DFT results

Calculations on TaFeP (P-62m, hexagonal) with r2SCAN yield a heat of formation of -0.6 eV atom⁻¹.